Ca4Hf4O11 (space group Pm) / DFT (r2SCAN) / density ρ: 6.86 g/cm³ / energy above the lowest-energy combination of other phases: 68 meV per atom / cohesive energy Ec: 6.89 eV per atom
MgHg3S4 (space group P-43m) / AMSET without the carriers' screening of phonons (r2SCAN's bands fitted to HSE06's, with spin-orbit coupling) / ratio of POP to total scattering rate for holes in the pristine crystal at T = 900 K: 93 % / thermoelectric power factor (PF) anisotropy ratio, best/worst axis, with hole doping optimized for the best axis (AMSET, T = 900 K): 1.0 / doping-optimised p-type AMSET power factor along the most favourable axis at 900 K: 14.7 μW/(cm K²) / AMSET-predicted p-type electrical conductivity at a carrier density of 10¹⁹ cm⁻³ and T = 900 K: 5 S/cm / μp from AMSET at 900 K and 10¹⁹ holes/cm³: 3 cm2/V·s
CaLaMnTaO6 (space group Pc, #7) / DFT (r2SCAN) / net magnetization: 0.00 μ_B/atom
Si2TeS2 (space group Cc, #9) / phonons at Γ and the response to a field (r2SCAN+rVV10) / total (electronic + ionic) dielectric constant passed to AMSET: 8.5 / effective polar optical phonon energy ħω_po: 35 meV
LiB6C (space group Amm2, #38) / DFT (r2SCAN) / shear modulus: 194 GPa / Young's modulus: 441 GPa
Mg3CdSe4 (space group P-43m) / an independent-particle absorption spectrum (r2SCAN+rVV10, shifted to HSE06's gap) / absorption onset (α = 1 μm⁻¹): 3.05 eV / zero-frequency birefringence at the independent-particle level: 0.000 / polarization anisotropy of the absorption onset: 0.00 eV / index of refraction n(λ → ∞) at the independent-particle level: 2.17 / electronic contribution to the relative permittivity at the independent-particle level: 4.73 / calculated absorption onset offset E_onset − Eg: 0.02 eV
Sr3Ga2As4 (space group C2/c, #15), temperature: 600, carriers: holes, doping: 19 / r2SCAN's bands with HSE06's correction to the gap (with spin-orbit coupling) / calculated fundamental gap including spin–orbit effects: 1.32 eV
B2 RhGa (space group Pm-3m, #221), gap: HSE06, wavelength: 193, period: 100, width: 30, height: 150 / r2SCAN, with independent particles / real part of the film's complex refractive index at 193 nm: 2.65 / thin-film extinction coefficient (k) at λ = 193 nm: 2.00
PbPo (space group Fm-3m) / r2SCAN+rVV10 / density ρ: 9.54 g/cm³ / energy above the lowest-energy combination of other phases: -143 meV per atom / cohesive energy Ec: 3.11 eV per atom [experiment: density 9.6 g/cm³ (halite)]
La2Co2Cl (space group P-6m2) / DFT (r2SCAN) / B0: 53 GPa
Sc6Fe2In (space group Immm, #71) / DFT (r2SCAN) / calculated band-gap energy: 0.00 eV
ZnCr2O4 (space group Fd-3m, #227), gap: own, wavelength: 263, period: 136, width: 41, height: 204 / r2SCAN, with independent particles / real part of the film's complex refractive index at 263 nm: 2.64 / thin-film extinction coefficient (k) at λ = 263 nm: 0.28
RbGaI3 (space group P21/c) / DFT (r2SCAN) / B0: 8 GPa
Sc3Cu4Ge4 (space group Immm, #71), gap: HSE06, wavelength: 365, period: 100, width: 30, height: 150 / PBEsol, with independent particles / real part of the film's complex refractive index at 365 nm: 2.60 / thin-film extinction coefficient (k) at λ = 365 nm: 2.78
Y4S5 (space group I4/m, #87), wavelength: 633, thickness: 10 / DFT (r2SCAN) / smallest principal plasma frequency ħω_p: 3.79 eV / Ep,mid/Ep,max of the three principal plasma energies: 0.74 / energy width ΔE of the transparent range above the lowest plasmon resonance: 0.88 eV / R(633 nm): 39 % / plasmonic figure of merit −ε′/ε″ at 633 nm: 0.57 / perceptual lightness L*: 39
Mg2HgZnSe4 (space group I-42m, #121) / DFT (r2SCAN) / average volume per atom: 26.1 Å³/atom